Computed values

[HSE] hexagonal Y2O3 [P-3m1]: lattice constant a = 3.645 Å, lattice constant c = 5.844 Å
[r²SCAN] thortveitite-type In2Ge2O7, substitutional Ni impurity at the In site, site fraction 1/6: lattice constant a = 6.596 Å, lattice constant b = 8.775 Å, lattice constant c = 4.907 Å, mean distance from the doped site to its 6 nearest neighbours = 2.018 Å, change in volume per atom = -2.648 %